First-principles data

HSE06 predicts that an O vacancy near the interface of amorphous ZrO2 on amorphous SiO2 (1.4 Å into the amorphous SiO2 from interface 2, at a site bonded to 2 Si + 1 Zr) (remark: one site in one model; this method missed its lab check) has a (+2/0) charge transition level above the a-ZrO2 VBM of 3.64 eV, a CTL (+2/0) depth below the a-ZrO2 CBM of 1.43 eV, a (+2/0) charge transition level above the a-SiO2 VBM of 4.11 eV and a CTL (+2/0) depth below the a-SiO2 CBM of 3.36 eV. HSE06 gives interstitial O near the interface of amorphous Al2O3 on amorphous SiO2 (0.5 Å into the amorphous Al2O3 from interface 2, bonded to 1 O + 1 Si at charge +1, bonded to 1 Al + 1 Si at charge -2) (remark: one site in one model; the defect moves or rebonds away from this site) a net spin moment of the cell at charge -1 of 1 μ_B, a shortest interatomic distance from the O atom to a bonded neighbour, Si, charge state -1 of 1.614 angstrom, a q_IAO(O), charge state -1 of -0.76 e and a max. Hirshfeld spin per atom (O, q = -1) of 0.53 μ_B. r2SCAN gives an O atom (neighbours Ga at 1.81 Å (which has 4 O), Ga at 1.82 Å (4 O), Zn at 2.03 Å (5 O)) in Ga-Zn-O in the amorphous phase (Ga:Zn at. ratio 1:1) (quenched sample no. 5, free of defects) (remark: not checked against measurements; a learned potential made the glass) a ΔE_B(O 1s, initial state) with respect to the pristine-film O average of -0.14 eV. r2SCAN+rVV10 predicts that a Ru atom (in C10H9Ru; bonded to 10 C, and to Pt of the surface) of the adsorbed product of the step RuCp2 → C10H9Ru* + H* (RuCp2 dissociates at a C-H bond of a ring) on 0.25 ML O(fcc)/Pt(111)-(2×2) (surface coverage 0.94 nm⁻²) (remark: the program warned about the relaxation's electronic state; the product may have lower forms) has a shortest Ru-C bond distance of 2.15 angstrom, a longest Ru–C bond of 2.33 angstrom, a Ru–Pt bond length to the surface of 2.94 angstrom and a height relative to the topmost heavy atom of the surface before adsorption of 2.1 angstrom. HSE06 gives the Al–Al complex (Al_Si–Al_Si) in 3C-SiC (3C polytype, charge -1, spin 1/2, about C2v symmetry, nucleus: Si with 4 C at 1.85 to 1.89 Å, 3.57 Å from the atom with the most spin, mean of 4 alike) (remark: the isotropic part lacks core polarization) a ²⁹Si A-tensor principal component of least magnitude of 7.48 MHz, a ²⁹Si principal hyperfine coupling constant (intermediate in magnitude) of 7.87 MHz and a ²⁹Si A-tensor eigenvalue of greatest magnitude of 8.20 MHz. PBEsol on HSE06 geometries gives Cd on Ga's site next to Mn on Ga's site in wurtzite GaN in P63mc (charge 0, spin 3/2, about Cs symmetry, nucleus: Ga with 4 N at 1.93 to 2.00 Å, 3.17 Å from the atom with the most spin) an e²qQ/h for ⁶⁹Ga of 16.1 MHz and an atomic spin population (Voronoi partitioning) of 0.006 electrons. r2SCAN+rVV10 predicts that a C atom (in a molecule with no bond to the surface; bonded to H, C and S; one of 2 alike) of intact adsorbed thiophene on HfO2 (amorphous, 6.7 surface OH per nm²) (surface coverage 0.84 nm⁻²) (remark: one small patch, and a learned potential made the glass) has a carbon–hydrogen bond length of 1.08 angstrom, a d_C-C of 1.37 angstrom, a carbon–sulfur bond length of 1.71 angstrom and a height relative to the topmost heavy atom of the surface before adsorption of -0.8 angstrom. r2SCAN predicts that O_i near the a-HfO2/a-In2O3 interface (distance to interface 1 = 6.9 Å, in a-In2O3, CN(O) = 2 at q = +2, CN(In) = 4 at q = -2) (remark: one site in one model; one charge is only metastable; the glass itself may hold the carrier; its depth differs with its charge; the same calculation in HSE06 missed its lab check) has a (0/-1) charge transition level above the a-In2O3 VBM of 1.45 eV. harmonic transition-state theory on RPBE//rev-vdW-DF2 gives the reaction Ta(CH3)3Cl2* + Si* → Ta(CH3)3Cl* + SiCl* on Si-terminated TaSi2(10-12) precovered with 11.8 Si per nm² (1.53 nm² cell) (remark: the surface itself rearranges; the saddle has no imaginary mode on a rigid slab; the barrier may be too low, as DFT didn't follow the whole path; DFT didn't follow the whole path; may be too fast, as any rise to the separated fragments isn't counted) a log10(k_f/s⁻¹) at 200 °C, per site at unit coverages of -4.8, a log10(k_f/s⁻¹) at 300 °C, per site at unit coverages of -1.8 and a log10(k_f/s⁻¹) at 400 °C, per site at unit coverages of 0.2. RPBE gives H impurity at the coincidence interface of (111)-oriented Cu and (110)-oriented W (one impurity atom per 1.11 nm², near-coincidence match of 10:8 surface cells, in-plane rotation 5.3°, misfit accommodated by straining the tungsten -0.3% and -2.3%) (remark: the same calculation in r2SCAN missed its lab check; an idealized interface, with no sites tried inside the W; the conductor would break within itself first) a solute-induced change in the work of separation per solute atom in the Rice-Wang model, solute on the W side after fracture (negative = embrittling) of -0.80 eV. PBEsol on HSE06 geometries gives F on O's site next to N on O's site in HfZrO4 in Pc (polar orthorhombic phase, Hf and Zr in alternate (001) planes, charge -1, spin 1/2, on the O site with 1 Hf and 2 Zr at a mean 2.11 Å and the O site with 2 Hf and 2 Zr at a mean 2.19 Å, about C1 symmetry, nucleus: Hf with 7 O at 2.05 to 2.26 Å, 3.24 Å from the atom with the most spin) an atomic spin population (Voronoi partitioning) of 0.083 electrons. r2SCAN+rVV10 predicts that 5-atom Co cluster supported on α-cristobalite SiO2(101) with a single-silanol density of 4.9 nm⁻² (prior to any reaction with the substrate) (remark: this method missed its lab check; may include a change of the surface itself; rests on an intact structure that is metastable against reacting with the surface; the flat form isn't level) has a heaped or upright minus flat-lying energy difference of -0.75 eV. PBEsol predicts that a random distribution of S on the W sublattice of W in No. 229 (3.0 defects per 100 lattice sites) has a density of states at the Fermi level of 0.46 states/(eV atom). ωB97X-D3(BJ) gives the exchange reaction AlH(CH3)Cl(g) + BH3(g) → AlH2Cl(g) + BH2CH3(g) a R_Al–C (reacting bond in reactant 1) of 1.94 angstrom, a first-reactant Mayer bond order for the Al–C bond that undergoes reaction of 1.10, an Al partial charge in the first reactant (Hirshfeld scheme) of 0.55 e, a reacting B-H bond distance in reactant 2 of 1.20 angstrom, a B–H Mayer bond order in the second reactant (reacting bond) of 0.98 and a Hirshfeld charge on B in the second reactant of 0.18 e. r2SCAN gives Nd-doped polar orthorhombic ZrO2 (Pca2₁) with Nd on 6.25% of cation sites and charge-compensating vacancies on 1.56% of O sites ((111) epitaxial film, -2% biaxial strain, alloy modeled by one Zr30Nd2O63 SQS, polarization reversal of 32 formula units along the lowest path found without constraints) (remark: not checked against measurements) a transition-state energy for polarization switching, relative to the initial polar state of 27.9 meV per formula unit. r2SCAN+rVV10//rev-vdW-DF2 predicts that the reaction AlI3* → AlI2* + I* on Al/Rh-terminated RhAl(110) precovered with 15.8 Rh per nm² (1.01 nm² cell) (remark: the same calculation in rev-vdW-DF2 missed its lab check on clean surfaces' barriers; the surface itself rearranges; a bond is so stretched that an adsorbate may be little more than its pieces; an adsorbed state may be short-lived; it may split as it lands; a ligand has nearly left the adsorbed molecule) has a reaction barrier measured from the adsorbed reactant of 0.35 eV. LC-ωPBE-D3(BJ)/SMD//B3LYP-D4 predicts that the aqueous oxidation of the Si-H bond of SiH2(SiH3)-H (a cluster model of silicon) by H2O2 with F⁻ (+3 explicit H2O, [preassociated etchant] = 1 M, stepwise oxidation) (remark: this method missed its lab check; the change with temperature is unreliable) has a log10 k (Eyring, per bond, k in s⁻¹, 80 °C, 1 M preassociated etchant) of -10.1. rev-vdW-DF2 predicts that the reaction Ru(C2H5)Cp(CO)2* + H* → Ru(C2H5)(CO)2* + CpH* on Ru(10-11) (remark: the saddle is only one stage's, and another may be higher; DFT didn't follow the whole path) has a d_TS(Ru-C), breaking bond of 2.19 angstrom, a forming C-H bond distance at the TS of 1.59 angstrom, a magnitude of the imaginary vibrational wavenumber at the saddle point, slab kept rigid of 957 cm⁻¹, a transition-state net Bader charge of the adsorbate of -1.36 e and a zero-point energy correction to the forward activation energy of -0.08 eV. PBEsol predicts that a random distribution of Re on the Al sublattice of RuAl in No. 221 (11.8 defects per 100 lattice sites, i.e. 24% of the Al sublattice) has a minimum interatomic distance r_min for Re-Re pairs of 2.66 angstrom, a shortest Re–Al distance of 2.86 angstrom, a shortest Re–Ru distance of 2.46 angstrom, a minimum interatomic distance r_min for Al-Al pairs of 2.87 angstrom, a shortest Al–Ru distance of 2.49 angstrom and a minimum interatomic distance r_min for Ru-Ru pairs of 2.82 angstrom. DD-r2SCAN + one-dimensional multiphonon theory with HSE06 coupling predicts that a Bi-on-La substitution in A-type La2O3 (total magnetic moment 0 μB for q = +2 and 1 μB for q = +1) (remark: one charge is never the lowest (negative U); one vibration describes it poorly; the host also self-traps holes; such values missed their lab check badly, and real capture can be far faster) has a σ_p (direct multiphonon, 300 K, q = +1) of 3.7e-17 cm². r2SCAN on HSE06 geometries gives Ir on In's site in bixbyite In2O3 in Ia-3 (charge +3, spin 3/2, on the In site with 6 O at a mean 2.18 Å, about S6 symmetry, nucleus: In with 6 O at 2.11 to 2.27 Å, 3.88 Å from the atom with the most spin, mean of 6 alike) an e²Qq/h of ¹¹⁵In of -140 MHz and an atomic spin population (Voronoi partitioning) of 0.001 electrons. ωB97M-V//r2SCAN+rVV10 predicts that the reaction O-H* + Sn(NMe2)4 → O-Sn(NMe2)3* + HNMe2 (first ligand exchange) on hydroxylated anatase TiO2(001) with 4.7 terminal OH/nm² (1.28 nm² surface cell) (remark: r2SCAN+rVV10 missed its lab check on barriers; a barrierless path may exist; a higher saddle may lie on the way; other bonds change too; the saddle covers only a later part of the step) has an effective energy barrier including the desorption step (largest climb from any state to any later state) of 0.47 eV. r2SCAN molecular dynamics gives the recoil ejection of H from the surface of slab of Si(100)-(2×1) with each dimer atom capped by one H and HF subsequently added at an areal density of 1.7 nm⁻² (momentum imparted along the outward normal to the topmost atom, H, held to the surface by 1 H-Si bond, 1.18 nm² surface cell at 0 K) (remark: not checked against measurements) an estimated outward kinetic energy of the ejected H atom after a recoil of 3.699 eV of 0.09 eV and an estimated outward kinetic energy of the ejected H atom after a recoil of 5.208 eV of 1.65 eV. PBEsol on r2SCAN geometries predicts that Li diffusion via vacancies in TaB2 in No. 191 (substitutional on the Ta site, paired with V_Ta) (remark: not checked against measurements; activation energies built on it missed their lab check) has a barrier to migration parallel to the (001) plane of 6.35 eV, an upper limit on the migration energy for diffusion in all three dimensions of 8.96 eV and an energy of the highest solute–vacancy exchange transition state above the lowest-energy solute–vacancy pair of 2.10 eV.